crystal; space group; theory; result
Na4PdGeO6; C2; r2SCAN shifted to the HSE06 gap; "refractive index along c* at a wavelength of 589 nm 2.03; nb(589 nm) 2.30; refractive index na at 589 nm 2.31"
FrTaF₆; R-3, rhombohedral; r2SCAN shifted to the HSE06 gap; "n⊥c (λ = 589 nm) 1.51; c-axis refractive index at 589 nm 1.53"
Ca₃CoRhO₆; C2/c, monoclinic; r2SCAN+U shifted to the HSE06 gap; "589 nm refractive index for polarization 37° off the c-axis 1.83; nb(589 nm) 1.94; index of refraction at 40° to the a-axis for a wavelength of 589 nm 2.99"
C18H12N2NiS2; P21/c; r2SCAN+rVV10 shifted to the HSE06 gap; "index of refraction at 589 nm approximately perpendicular to the bc-plane 2.25; nb(589 nm) 2.44; 589 nm refractive index for polarization 9° off the c-axis 2.75"
MnVO4; Pc; r2SCAN+U shifted to the HSE06 gap; "589 nm refractive index for polarization 20° off the c-axis 3.23; nb(589 nm) 3.55; index of refraction at 24° to the a-axis for a wavelength of 589 nm 4.09"
Sr₂(CN₂)ICl; Cm, monoclinic; r2SCAN shifted to the HSE06 gap; "nb(589 nm) 1.76; 589 nm refractive index for polarization 23° off the c-axis 1.77; index of refraction at 17° to the a-axis for a wavelength of 589 nm 2.00"
Li₂CoCrS₄; C2/m, monoclinic; r2SCAN shifted to the HSE06 gap; "index of refraction at 589 nm approximately perpendicular to the bc-plane 3.23; refractive index n at 3° from [010] (λ = 589 nm) 3.82; 589 nm refractive index for polarization 6° off the c-axis 3.92"
ordered In₀.₂₅Al₀.₇₅Te; P6₃mc, hexagonal; r2SCAN+rVV10 shifted to the HSE06 gap; "n⊥c (λ = 589 nm) 3.16; c-axis refractive index at 589 nm 3.10"
Li₃Sc₂NpS₆; C2/m, monoclinic; r2SCAN shifted to the HSE06 gap; "refractive index at 589 nm nearly normal to the ab plane 2.46; index of refraction at 15° to the a-axis for a wavelength of 589 nm 3.12; refractive index n at 16° from [010] (λ = 589 nm) 3.04"
β-platinum(II) iodide; -; r2SCAN+rVV10 shifted to the HSE06 gap; "index of refraction at 29° to the a-axis for a wavelength of 589 nm 3.26; 589 nm refractive index for polarization 42° off the c-axis 4.24; nb(589 nm) 4.34"
Sr₃PdSi₂; P2₁/c, monoclinic; r2SCAN shifted to the HSE06 gap; "nb(589 nm) 2.92; 589 nm refractive index for polarization 51° off the c-axis 3.02; index of refraction at 34° to the a-axis for a wavelength of 589 nm 3.39"
Ag₂HgSI₂; Cmc2₁, orthorhombic; r2SCAN+rVV10 shifted to the HSE06 gap; "refractive index na at 589 nm 2.39; nb(589 nm) 2.51; c-axis refractive index at 589 nm 2.55"